First-principles data

Calculations on a surface O atom (bonded to 3 Cu, and to Si of the adsorbate; 0.1 Å above the adsorbate-free surface's top heavy atom) beside reacted SiH2I2 (split into H2ISi (on Cu and O) and I (on Cu)) on clean (111)-oriented Cu$_{2}$O surface (coverage 0.81 per nm²) with r²SCAN+rVV10 (remark: another termination may be more stable; the surface is metastable, as it has a lower form; includes a rearrangement of the slab; other products may be lower) yield a shortest bond length O-Cu of 1.90 Å, a longest bond length O-Cu of 2.03 Å and a bond length O-Si (to the adsorbate) of 1.64 Å.